* (101) surface of α-cristobalite SiO2 with a single-silanol density of 4.9 nm⁻², C atom (in C2H7OSi; bonded to 3 H and Si; one of 2 alike) of the adsorbed product of the step O-SiMe2(NMe2)* + H2O → O-SiMe2(OH)* + HNMe2 (earlier: SiMe2(NMe2)2 binds at O-H and loses NMe2 as HNMe2), adsorbed at a surface density of 0.61 × 10¹⁴ per cm²: r2SCAN+rVV10 (remark: the product may have lower forms) length of the C–H bond 1.09 angstrom, length of the C–Si bond 1.85 angstrom, height above the topmost non-hydrogen atom of the adsorbate-free surface 2.4 angstrom